Simulation summary

Within r²SCAN+rVV10, Y₂CoAl₈ in No. 123 (in the unit cell of Y₂CoGa₈) is found to have a DOS within ~0.4 eV of EF of 0.295 states/eV per atom. Within DFT (LDA), ordered Si₀.₅Ge₀.₂₅Sn₀.₂₅ in No. 8 is found to have a DOS within ~0.4 eV of EF of 0.115 states/eV per atom. Within vdW-DF-cx, MgCo₆Ge₆ in No. 191 (+1% isotropic strain within the (101̄0) plane) is found to have a DOS within ~0.4 eV of EF of 0.593 states/eV per atom. MnFe₂Ni₉ in No. 65 (under 3 GPa) was studied in DFT-PBEsol, where its DOS within ~0.4 eV of EF equals 0.828 states/eV per atom, its spin polarization near EF equals -32.44 % and its largest on-site spin moment equals 3.197 μ_B. Within DFT-PBEsol, Fe₉CoPt₂ in No. 10 (+3.6% shear, axes [001] and [010]) is found to have a DOS within ~0.4 eV of EF of 0.830 states/eV per atom, a spin polarization near EF of -38.94 %, a largest on-site spin moment of 2.739 μ_B, a strain energy Es of 5.485 meV atom⁻¹ and a shear component of the stress tensor of 4.036 GPa. ordered Sn₀.₂₅Ge₀.₅Si₀.₂₅ in No. 8 (R3m ordering, 25% unlike pairs) was studied in DFT-PBE, where its DOS within ~0.4 eV of EF equals 0.064 states/eV per atom and its E − E(Cm order, 62% unlike pairs) equals 14.49 meV atom⁻¹. TaW₂SnSe₃S₅ in No. 156 (+0.8% isotropic strain within the (0001) plane) was studied in PBE+D3(BJ) (remark: doubtful: the result may owe much to the strain of another method's geometry), where its DOS within ~0.4 eV of EF equals 0.323 states/eV per atom. Within MS2, InBiGaAlSb₄ in No. 39 is found to have a DOS within ~0.4 eV of EF of 0.249 states/eV per atom. LaPtSn in Pnma (on the lattice of CePtSn) was studied in DFT-PBE, where its DOS within ~0.4 eV of EF equals 0.609 states/eV per atom. CsTlOs₄O₁₂ in No. 119 was studied in DFT-PBEsol, where its DOS within ~0.4 eV of EF equals 0.540 states/eV per atom. Within DFT (LDA), PbSi₃Ge₄ in No. 156 (-4.5% isotropic strain within the (0001) plane) is found to have a DOS within ~0.4 eV of EF of 0.249 states/eV per atom. Co4Ge7Si in C2 was studied in DFT-PBE, where its DOS within ~0.4 eV of EF equals 0.425 states/eV per atom. Within DFT-r2SCAN, Cu6Sn5 in C2/c is found to have a DOS within ~0.4 eV of EF of 0.312 states/eV per atom. Within DFT-PBEsol, Si₈Ge₇C in No. 216 is found to have a DOS within ~0.4 eV of EF of 0.104 states/eV per atom. Within DFT-PBEsol, PrCrS₃ in No. 221 is found to have a DOS within ~0.4 eV of EF of 1.560 states/eV per atom and a largest on-site spin moment of 2.492 μ_B. Within DFT-r2SCAN, Au3Cu3Sn5Bi in P3m1 (+2.4% biaxial strain in the (0001) plane) is found to have a DOS within ~0.4 eV of EF of 0.362 states/eV per atom, a strain energy Es of 10.82 meV atom⁻¹ and an average of the two in-plane principal stresses (tension taken as positive) of 3.466 GPa. NbWMo2Se8 in P-6m2 (+1.5% uniaxial strain along [1-100]) was studied in GFN1-xTB (tight binding) (remark: doubtful: it relaxed to a cell whose proportions differ from the given one's by over 8%), where its DOS within ~0.4 eV of EF equals 0.334 states/eV per atom, its strain energy Es equals 1.681 meV atom⁻¹ and its longitudinal stress in uniaxial tension (+) or compression (−) equals 1.790 GPa. Nb₅N₆ in No. 193 was studied in DFT (LDA), where its DOS within ~0.4 eV of EF equals 0.292 states/eV per atom. Na5LiSe6 in P-62m was studied in DFT (LDA), where its DOS within ~0.4 eV of EF equals 0.369 states/eV per atom. Within WC, platinum diantimonide (PtSb₂) in No. 205 (in the unit cell of AuSb₂) is found to have a DOS within ~0.4 eV of EF of 0.235 states/eV per atom. ordered Co₂Ge₀.₂₅Si₀.₇₅ in No. 6 was studied in DFT-PBEsol, where its DOS within ~0.4 eV of EF equals 0.994 states/eV per atom, its spin polarization near EF equals -5.95 % and its largest on-site spin moment equals 0.329 μ_B. ordered Ta₀.₅Nb₀.₅Al₅ in No. 149 (+1.5% isotropic strain within the (0001) plane) was studied in DFT-r2SCAN (remark: doubtful), where its DOS within ~0.4 eV of EF equals 0.436 states/eV per atom. WSiC₂ in No. 156 was studied in RPBE, where its DOS within ~0.4 eV of EF equals 0.332 states/eV per atom. A 2D slab of gold difluoride (AuF₂) was studied in rVV10, where its DOS within ~0.4 eV of EF equals 0.475 states/eV per atom. Within DFT (LDA), ferroferric oxide (Fe₃O₄) in No. 227 is found to have a DOS within ~0.4 eV of EF of 0.941 states/eV per atom, a spin polarization near EF of -83.08 % and a largest on-site spin moment of 3.256 μ_B. Experiment gives it an ordered moment of 3.82 μB (for Fe, A site, polarized neutron diffraction). Within DFT-PBE, FeRu in No. 221 (-1% isotropic strain within the (001) plane) is found to have a DOS within ~0.4 eV of EF of 0.946 states/eV per atom and a largest on-site spin moment of 2.500 μ_B. Mg₁₀TlCd in No. 5 was studied in PBE+D3(BJ), where its DOS within ~0.4 eV of EF equals 0.334 states/eV per atom. Al₃B₅N₄As₄ in No. 8 (in the unit cell of Al₃B₅N₄P₄) was studied in DFT-r2SCAN (remark: doubtful: the average over energy may be far from the value at the Fermi level itself, and can even change the other way), where its DOS within ~0.4 eV of EF equals 0.163 states/eV per atom. VNi₄Si₁₀ in No. 166 was studied in revPBE, where its DOS within ~0.4 eV of EF equals 0.351 states/eV per atom. SnGeBi₄Te₈ in No. 12 (-2.25% isotropic strain within the (001) plane) was studied in DFT-PBE, where its DOS within ~0.4 eV of EF equals 0.456 states/eV per atom. Within DFT-PBE, ZrCo₆Ge₆ in No. 191 (+3% isotropic strain within the (0001) plane) is found to have a DOS within ~0.4 eV of EF of 0.787 states/eV per atom, a strain energy Es of 20.98 meV atom⁻¹ and an average of the two in-plane principal stresses (tension taken as positive) of 7.995 GPa. Zr₂Al₃C₄ in No. 194 (-1% isotropic strain within the (112̄0) plane) was studied in DFT-PBE, where its DOS within ~0.4 eV of EF equals 0.112 states/eV per atom, its strain energy Es equals 3.184 meV atom⁻¹ and its average of the two in-plane principal stresses (tension taken as positive) equals -4.203 GPa.